Formula & System & Theory & Remark & Binding energy (positive if bound) relative to 2 separate atoms of interstitial F 5.6 Å into the amorphous Al2O3 (Fermi level at the VBM of In0.5Ga0.5As) [eV] & Binding energy (positive if bound) relative to 2 separate atoms of interstitial F 5.6 Å into the amorphous Al2O3 (Fermi level at mid-gap of In0.5Ga0.5As) [eV] & Binding energy (positive if bound) relative to 2 separate atoms of interstitial F 5.6 Å into the amorphous Al2O3 (Fermi level at the CBM of In0.5Ga0.5As) [eV] \\
\hline
an O vacancy with added 2 F near the interface of Al2O3 on In0.5Ga0.5As(110) & 0.3 Å into the amorphous Al2O3 from interface 1, the upper (110) face of In0.5Ga0.5As against Al2O3 & r²SCAN & one site in one model; includes a wider rearrangement of the stack; not checked against measurements & -0.15 & -0.35 & -0.54 \\